First-principles data

Calculations on Sc8P2As2BiSb3 (C2/m) with DFT (PBEsol) yield an E_mix (ref. Sc4PAsBi2 and Sc4PAsSb2, both Imma) of -5.301 meV per atom.

With r2SCAN meta-GGA, we obtain for Sc8P2As2Bi3Sb (C2/m, monoclinic) an E_mix (ref. Sc4PAsBi2 and Sc4PAsSb2, both Imma) of -5.812 meV per atom.